Calculated properties

amorphous InGaZnO4, Ga atom (bonded to 6 O; 3.54 Å from the defect) at an O vacancy holding one H (charge -1; as H on metal; the missing O was bonded to 1 In, 1 Ga and 1 Zn; nearest metals In at 1.5 Å, Ga at 1.6 Å, Ga at 2.6 Å, Ga at 3.5 Å and Ga at 3.6 Å) / HSE06 on r2SCAN geometries (remark: such values missed their lab check; a learned potential made the glass; the structure isn't a minimum in HSE06; metals trap two of the electrons, and in HSE06 such forms are almost never as stable as charge +1) / NQCC C_Q for Ga-71: 7.0 MHz
Ga₂O₃ in the amorphous state, Ga atom (neighbours O at 1.85, 1.92, 1.96, 2.04, 2.09 and 2.10 Å; nearest metal Ga at 2.82 Å; 3.77 Å from the defect) at an O vacancy (charge +2; the missing O was bonded to 3 Ga; nearest metals Ga at 1.9 Å, Ga at 2.1 Å, Ga at 2.3 Å, Ga at 3.0 Å and Ga at 3.1 Å) / LAK on r2SCAN geometries (remark: such values missed their lab check; a learned potential made the glass; includes a lasting rearrangement of the glass) / NQCC C_Q for Ga-71: -25.9 MHz / EFG asymmetry parameter η: 0.67
a-GaZnO (Ga:Zn = 2:1), Ga atom (bonded to 4 O at 1.80 to 1.93 Å) (the higher in coupling of 2 such), pristine, quenched model 2 / r²SCAN (remark: such values missed their lab check; a learned potential made the glass) / NQCC C_Q for Ga-71: 12.9 MHz / EFG asymmetry parameter η: 0.31
amorphous InGaZnO_x (In/Ga/Zn molar ratio 1/3/2), Ga atom (bonded to 4 O; to 5 O without the defect; 3.84 Å from the defect) at an O vacancy (charge +2; the missing O was bonded to 2 In, 1 Ga and 1 Zn; nearest metals Ga at 2.1 Å, In at 2.3 Å, Zn at 2.5 Å, In at 2.7 Å and Ga at 3.6 Å) / HSE06 on r2SCAN geometries (remark: such values missed their lab check; a learned potential made the glass; includes a lasting rearrangement of the glass) / NQCC C_Q for Ga-71: 19.9 MHz
amorphous In-Ga-Zn oxide (In:Ga:Zn = 10:1:1), Ga atom (bonded to 4 O; 3.01 Å from the defect) at interstitial H (charge +1; as a hydroxyl; nearest metals In at 2.6 Å, In at 2.7 Å, In at 2.8 Å, Ga at 3.0 Å and In at 3.2 Å) / LAK on r2SCAN geometries (remark: such values missed their lab check; a learned potential made the glass) / NQCC C_Q for Ga-71: 15.8 MHz
amorphous InGaZnO_x (In/Ga/Zn molar ratio 1/1/2), Ga atom (bonded to 4 O at 1.80 to 1.86 Å), pristine, quenched model 5 / r2SCAN with semicore states (remark: such values missed their lab check; a learned potential made the glass) / NQCC C_Q for Ga-71: -13.9 MHz